According to PET-OMat-S (machine-learned potential), SnInNi$_2$ (Fm$\bar{3}$m) has a compression modulus of 114 GPa.

At the DFT (PBEsol) level, Y$_3$KS$_3$TeSe (P$\bar{6}$) shows a formation enthalpy of -1.3 eV per atom.

According to DFT (PBE), Mg$_4$Ba (I4/mmm) has a density of electronic states g(E) within roughly 0.2 eV on either side of the Fermi level of 0.739 states/eV per atom.

At the PET-OMAD-S (machine-learned potential) level, AlYN$_2$ (R$\bar{3}$m) (remark: without LO-TO splitting) shows an ω$_{max}$(Γ) of 640 cm-1.

At the rev-vdW-DF2 level, AlBCS (P3m1) shows a formation enthalpy of 0.1 eV per atom.

According to revTPSS, Sn$_2$STe (P4/mmm) has a computed energy band gap of 0.0 eV.

According to vdW-DF-C09, Sn$_2$Ni$_3$Mn$_3$ (Amm2) ((001)-plane biaxial strain: +2.4%, cell clamped out of plane) has a density of electronic states g(E) within roughly 0.2 eV on either side of the Fermi level of 0.919 states/eV per atom, a spin polarization near the Fermi level of -13.80 % and a maximum local spin moment of 2.341 μB.

At the MACE-MPA-0 (machine-learned potential) level, TaHfSr$_2$O$_6$ (C2/m) shows a compression modulus of 157 GPa.

According to GLLB-SC, K2AgAlCl6 (Fm-3m) has a m$_e$* of 0.35 m_0.

At the HSE06@PBE level, NbLaBa$_2$O$_6$ (C2/m) ((010) biaxial strain, ε = +1.5%) shows a computed energy band gap of 5.0 eV.

At the DFT-LDA level, MoWTaP$_3$ (Amm2) (remark: doubtful: it includes the strain energy of another functional's geometry) shows a formation enthalpy of -0.8 eV per atom.

According to rev-vdW-DF2, h-boron nitride (remark: doubtful) has a m$_h$* (harmonic average over directions) of 0.949 m_0.

At the DFT (PBE) level, PdPtW (Imm2) ((001)-plane biaxial strain: -3.6%, cell clamped out of plane) shows a density of electronic states g(E) within roughly 0.2 eV on either side of the Fermi level of 0.520 states/eV per atom and an average band velocity magnitude at E$_F$ of 5.424 10⁵ m/s.

According to PBE+D3(BJ), cubic strontium fluoride (Fm$\bar{3}$m) ((110) biaxial strain, ε = -1.6%) has a m$_e$* of 0.51 m_0.

At the PET-OMat-S+D3(BJ) (machine-learned potential) level, RuSe$_2$ (ruthenium diselenide) (Pnnm) shows a compression modulus of 144 GPa.

According to DFT-LDA, tausonite (strontium titanate) (uniaxially strained by +1.5% along [111], zero transverse strain) (remark: doubtful) has a lowest zone-centre optic mode frequency (negative when imaginary) of -97.44 cm-1.